Calculated properties

At the r2SCAN level, MoSi$_{7}$C$_{8}$ (R3m) (ε_[0001] = +1%, uniaxial) shows an average Poisson strain of -0.107 %.
According to r2SCAN, TiO2 (P3221) (+0.8% uniaxial strain along [1-100]) has an average Poisson strain of -0.304 %.
According to r2SCAN, ScTe (P63/mmc) (+3% uniaxial strain along [0001]) has an average Poisson strain of -1.153 %.
At the PBEsol level, In$_{2}$GaAlO$_{6}$ (R3) (ε_[1-100] = -1.5%, uniaxial) shows an average Poisson strain of 0.499 %.
According to PBEsol, Ti2V2Mn2FeCo (P4mm) (-1% uniaxial strain along [001]) has an average Poisson strain of 0.248 %.
At the PBEsol level, KLaSn$_{2}$O$_{6}$ (P4/mmm) (ε_[001] = -1.5%, uniaxial) shows an average Poisson strain of 0.380 %.
According to r2SCAN, Pb$_{2}$SeTe (P4mm) (ε_[001] = -0.5%, uniaxial) has an average Poisson strain of 0.044 %.
At the PBEsol level, Sc$_{3}$InN$_{4}$ (R-3m) (ε_[0001] = -1.5%, uniaxial) shows an average Poisson strain of 0.306 %.
According to PBEsol, PbCdSSe (R3m) (+2% uniaxial strain along [0001]) has an average Poisson strain of -0.691 %.
According to PBE, HfWN$_{2}$ (P-6m2) (ε_[0001] = -2.4%, uniaxial) has an average Poisson strain of 0.682 %.
According to PBEsol, Ba2ZrTiO6 (P4/mmm) (-3% uniaxial strain along [110]) has an average Poisson strain of 0.743 %.
According to PBE+D3(BJ), HfZrS4 (P-3m1) (-1.5% uniaxial strain along [1-100]) has an average Poisson strain of 0.273 %.
According to PBEsol, Sr$_{2}$GaTaO$_{6}$ (strontium gallium tantalate) (I4/m) (ε_[001] = -3%, uniaxial) has an average Poisson strain of 1.061 %.
According to PBE, TaGeSi (I4mm) (ε_[110] = +2%, uniaxial) has an average Poisson strain of -0.207 %.
According to PBE, β-ditantalum nitride (ε_[0001] = +2.4%, uniaxial) has an average Poisson strain of -0.744 %.
At the PBE level, KLi$_{2}$AuO$_{2}$ (I4mm) (ε_[110] = +0.5%, uniaxial) shows an average Poisson strain of -0.063 %.
According to PBEsol, Li3Cu3PAs (P3m1) (-1% uniaxial strain along [1-100]) has an average Poisson strain of 0.384 %.
According to PBE, CdMgSSe (P3m1) (ε_[1-100] = +1.5%, uniaxial) has an average Poisson strain of -0.508 %.
At the PBE level, LiNbO3-type zinc metatitanate (R3c) (ε_[1-100] = +1%, uniaxial) shows an average Poisson strain of -0.339 %.
At the PBEsol level, B$_{2}$NP (R3m) (ε_[0001] = +0.8%, uniaxial) shows an average Poisson strain of -0.123 %.
At the PBEsol level, Mg$_{2}$SnSiO$_{6}$ (R3) (ε_[0001] = +1.5%, uniaxial) shows an average Poisson strain of -0.226 %.
At the PBEsol level, WMo$_{2}$CrN$_{4}$ (P3m1) (ε_[0001] = -4.5%, uniaxial) shows an average Poisson strain of 1.325 %.
At the PBEsol level, LuF3 (P-3c1) (+1.2% uniaxial strain along [0001]) shows an average Poisson strain of -0.329 %.
At the PBEsol level, InAlAsSb (P3m1) (ε_[11-20] = +1%, uniaxial) shows an average Poisson strain of -0.278 %.